Calculated properties

Task: estimate the rev-vdW-DF2//r²SCAN+rVV10 result for the reaction N-H* + B(OEt)3 → N-B(OEt)2* + EtOH (first ligand exchange) on β-Si3N4(0001) with 6.0 NH2 and 6.0 NH per nm² (1.50 nm² cell) (remark: r2SCAN+rVV10 missed its lab check on barriers).
Answer: Ea (from the adsorbed state) 1.23 eV, transition state energy ETS referenced to the non-interacting reactants 0.55 eV, Ea,rev (from adsorbed products) 0.90 eV and effective barrier with desorption included (largest climb from any state to a later one along the reaction path) 1.23 eV

Task: estimate the r²SCAN+rVV10 result for the reaction O-H* + SiMe2Cl2 → O-SiMe2Cl* + HCl (first ligand exchange) on amorphous SiO2 with 4.1 OH per nm² (1.45 nm² cell) (remark: this method missed its lab check on barriers; one patch of a glass that a learned potential made).
Answer: Ea (from the adsorbed state) 1.28 eV, transition state energy ETS referenced to the non-interacting reactants 0.48 eV, Ea,rev (from adsorbed products) 1.16 eV and effective barrier with desorption included (largest climb from any state to a later one along the reaction path) 1.28 eV

Task: estimate the r²SCAN+rVV10 result for the etch step (*Ge)2(*GeH)Ge(OH) + H2O(g) → (*Ge)2Ge(OH)2 + *GeH2 (H2O breaking the Ge-Ge dimer bond) on Ge(100)-(2×1) fully covered by OH–Ge–Ge–H dimers, all oriented the same way within the row (reacting Ge with initial Ge–O 1.80 Å and Ge–Ge 2.44, 2.45, 2.51 Å, 2.51 Å bond cleaved, 1.28 nm² supercell) (remark: this method missed its lab check on barriers).
Answer: energy barrier from the adsorbed reactants to the transition state 1.22 eV, transition state energy ETS referenced to the free reactants 0.52 eV and activation energy of the reverse reaction 0.74 eV

Q: What does rev-vdW-DF2//r²SCAN+rVV10 give for the reaction NH3(g) + Cl* → NH2* + HCl(g) (exchange with a surface group; the molecule's H atom bonds to the surface group's Cl atom, and the rest of the molecule stays on the surface) at a surface Ga atom on otherwise clean GaN(10-10) (a neighbouring N bears H, 1.32 nm² cell) (remark: not checked against measurements; a higher saddle may lie on the way; the barrier may be largely the molecule's release from another site)?
A: The activation barrier from the adsorbed state is 2.71 eV, the relative energy of the transition state (zero = separated reactants) is 0.97 eV, the activation energy of the reverse reaction starting from the adsorbed products is 0.17 eV and the overall reaction barrier, maximum energy rise from any state to a subsequent state, including product desorption is 3.11 eV.

Q: What does r²SCAN+rVV10 give for the reaction MoO2Cl* → MoO2* + Cl* (further dissociation; following MoO2Cl2 → MoO2Cl* + Cl*; the grafted Mo is bonded to one Si of the surface) on bare Si(100) surface with buckled (asymmetric) dimers ordered p(2×2) (periodic surface cell, 1.18 nm²) (remark: not checked against measurements; a lower path may exist; a spin crossing wasn't calculated; its electronic state is in doubt; other bonds change too; the products lie above the transition state; the saddle covers only part of the step)?
A: The activation barrier relative to the start of the reaction pathway is 0.98 eV.

Q: What does HSE06-D3(BJ)//r²SCAN+rVV10 give for the reaction SiH2(NHtBu)2 → SiH2(NHtBu)* + NHtBu* (dissociative adsorption) on bare α-Al2O3(0001) (1.37 nm² cell) (remark: r2SCAN+rVV10 missed its lab check on barriers)?
A: The Ea (from the adsorbed state) is 0.73 eV and the transition state energy ETS referenced to the non-interacting reactants is -2.76 eV.

Task: estimate the RPBE//r²SCAN+rVV10 result for the reaction H2(g) + C2H5* → H* + C2H6(g) (exchange with a surface group; the molecule's H atom bonds to the surface group's C atom, and the rest of the molecule stays on the surface) at a surface Al atom on otherwise H-terminated AlN(0001) (H-covered to 0.75 monolayer, next to an H-covered Al, 1.00 nm² periodic surface cell) (remark: not checked against measurements; a higher saddle may lie on the way).
Answer: activation barrier from the adsorbed state 0.69 eV and relative energy of the transition state (zero = separated reactants) 0.58 eV

Q: What does RPBE//r²SCAN+rVV10 give for the reaction I* + H* → HI(g) (recombinative desorption) at facing atoms of two dimer rows (Ge-I and Ge-H) on otherwise adsorbate-free Si(001)-(2×1) (periodic surface cell, 2.36 nm²) (remark: r2SCAN+rVV10 missed its lab check on barriers; a state with two lone dangling bonds may have a lower, spin-polarized form; no saddle was found)?
A: The activation energy is 1.20 eV.

Q: What does rev-vdW-DF2//r²SCAN+rVV10 give for the ligand transfer F* + TiCl4 → Cl* + TiFCl3, which hands Cl to a top Al atom (originally bonded to 5 F; already with 1 Cl in place of as many F) on fivefold-coordinated site on the α-AlF₃ (011̄2) surface (1.92 nm^2 surface supercell) (remark: r2SCAN+rVV10 missed its lab check on barriers; no saddle was found; other bonds change too; the barrier may be largely the molecule's release from another site; the ligand ends on another atom)?
A: The intrinsic activation energy (relative to the adsorbed reactant) is 1.39 eV.